First-principles data

When amorphous Al$_{2}$O$_{3}$–SiO$_{2}$ (33.3 mol% Al$_{2}$O$_{3}$, 66.7 mol% SiO$_{2}$) is calculated with DFT (r2SCAN) (remark: a learned potential made the glass), the dielectric constant κ (static) is 5.721.
We ran r²SCAN+rVV10 on amorphous Si56Ca32Y12 oxide (remark: a learned potential made the glass) and found that its mean Born charge of Ca is 2.38 e, its mean Born charge of O is -1.82 e, its mean Born charge of Si is 3.11 e and its mean Born charge of Y is 3.59 e.
When amorphous Si82B18 oxide is calculated with r²SCAN+rVV10 (remark: a learned potential made the glass; the cells have voids), the electronic contribution to the dielectric constant is 2.15 and the static dielectric constant κ is 3.75.
When amorphous Si$_{60}$B$_{27}$N$_{13}$ (ρ = 2.103 g/cm³) is calculated with r²SCAN+rVV10 (remark: a learned potential made the glass), the harmonic vibrational heat capacity per unit mass at 100 K is 0.286 kJ/(kg K), the harmonic vibrational heat capacity per unit mass at 150 K is 0.469 kJ/(kg K), the harmonic vibrational heat capacity per unit mass at 200 K is 0.614 kJ/(kg K), the harmonic vibrational heat capacity per unit mass at 250 K is 0.723 kJ/(kg K), the harmonic vibrational heat capacity per unit mass at 300 K is 0.806 kJ/(kg K) and the harmonic vibrational heat capacity per unit mass at 400 K is 0.918 kJ/(kg K).